SbP5 (Cm), neutral phosphorus vacancy (site 4 of 5), 60-atom cell, Sb-rich; rVV10; defect formation energy: 1.30 eV
Hf2ZrFe4Ge4 (C2/m), neutral zirconium antisite on the hafnium site, 33-atom cell; r2SCAN meta-GGA; average outward movement of the atoms coordinating the defect site: 0.041 Å
Y2Ir4CuP3 (P-4m2); HSE12s; D(E) averaged from about 0.4 eV below to about 0.4 eV above EF: 0.223 states/eV per atom
MgZr6Al (P4/mmm), manganese dopant on a magnesium site, 1 in 4; DFT (PBEsol); D(E) averaged from about 0.4 eV below to about 0.4 eV above EF: 0.983 states/eV per atom; spin polarisation near the Fermi level: -0.91 %; maximum spin magnetic moment on a single atom: 3.709 μB
ordered In0.25Ga0.25Al0.5P (I-42m), (100) face, 8.4 Å film; r2SCAN+rVV10; valence band maximum below the vacuum level: 5.59 eV
CsGaBiH (P3m1), (11-20) face, 9.1 Å film; DFT-LDA (remark: doubtful: it includes the strain energy of another functional's geometry); γ_surf: 0.44 J/m²
Al2Te5 (I4/m); r2SCAN+D3(BJ); calculated band gap: 1.49 eV
RuRh2Co2 (P3m1); DFT (PBEsol); formation enthalpy: 0.09 eV/atom
LiPoO2Br (P21/m), (010) face, 4.1 Å film; BEEF-vdW; electron affinity χ: 4.12 eV
Ti3TaW4 (Cmm2), (100) face, 7.9 Å film; HSE06 hybrid DFT (remark: doubtful: it includes the strain energy of another functional's geometry); γ_surf: 2.96 J/m²
Cs2KRhCl6 (Fm-3m); r2SCAN meta-GGA; mean atomic volume: 30.2 A^3/atom
ZrGeO4 (I41/a), zinc dopant on a zirconium site, 1 in 8; MS1; calculated max. energy gap near EF: 4.194 eV; calculated HOMO-LUMO energy gap ΔEHL: 0.000 eV
Mg2Ga (P-62m), (10-10) face, 20.1 Å film; HSE06 hybrid DFT (remark: doubtful: it includes the strain energy of another functional's geometry); γ_surf: 0.78 J/m²
In3Ga3Al2P8 (Pmm2), neutral Al-on-In antisite (site 2 of 2), 64-atom cell, from the pure elements; AM05 (remark: doubtful: it includes the strain energy of another functional's geometry); defect formation energy: -0.72 eV
Ca2NiTe4O10Cl2 (P-1), antimony dopant on a tellurium site (4-fold site), 1 in 8; HSE06 hybrid DFT; calculated max. energy gap near EF: 1.829 eV; calculated HOMO-LUMO energy gap ΔEHL: 1.829 eV; net spin magnetic moment per cell: 3 μB; maximum spin magnetic moment on a single atom: 1.715 μB
RbInBiH (R3m), neutral bismuth antisite on the indium site, 32-atom cell; r2SCAN meta-GGA; largest host-atom relaxation distance: 0.216 Å